DFT results

[PBEsol] Cu2InGaSe2Te2 in C2, (100) surface, 11.8 Å film: ionisation energy = 4.78 eV
[vdW-DF-C09] Ir2CuZn5 in I4/mmm, Pd-for-Ir substitution, substitution level 1/8 (remark: doubtful: it includes the strain energy of another functional's geometry): substitutional energy = -0.45 eV
[optPBE-vdW] Mg2WRh3 in P4/mmm: density of electronic states g(E) within roughly 0.4 eV on either side of the Fermi level = 0.618 states/eV per atom
[r2SCAN] ordered Zn2Sn0.5Ge0.5O4 in C2/m, neutral Zn vacancy defect (6-fold site), periodic cell with 28 atoms: total magnetic moment per cell = 2 μ_B, largest local magnetic moment (spin contribution) = 0.423 μ_B
[HSE06] Ti3AgCu4 in Pmm2, In-for-Ag substitution, substitution level 1/4: density of electronic states g(E) within roughly 0.4 eV on either side of the Fermi level = 0.529 states/eV per atom
[mBEEF] Co5NiGa6, (010) film, about 12 Å thick ({110} on the underlying cubic axes): magnetization M = 0.42 μ_B/atom
[HSE06+D3] Bi3Sb3S4Te5 in P1, sheet, 2 layers (remark: doubtful): ionisation energy = 4.90 eV
[r2SCAN] SrCa2Al in P4/mmm, neutral Al vacancy, 32-atom cell: mean outward displacement of first-shell atoms from the defect site = 0.011 Å, maximum host-atom displacement Δr_max = 0.054 Å